Computed values

CuMg3Zn2 (space group Amm2) by SOGGA -> electronic density of states near the Fermi level (within about 0.4 eV) 0.313 states/eV per atom
monoclinic NaAlSe₂ (space group C2/c), -0.8% biaxial strain in the (001) plane by HISS -> calculated direct gap Eg,dir 4.074 eV
Pt2AgZn (space group P4/mmm) by PET-OMat-S (machine-learned potential) -> Hill shear modulus 47.21 GPa, VRH-averaged elastic modulus E 128.9 GPa, elastic constant C11 249.3 GPa, elastic constant C12 90.80 GPa, elastic constant C13 143.6 GPa, elastic constant C33 184.6 GPa
monoclinic Ca₂ZnIn₃ (space group Cm) by AM05 (remark: doubtful: it includes the strain energy of another functional's geometry) -> ΔEf -0.4 eV atom⁻¹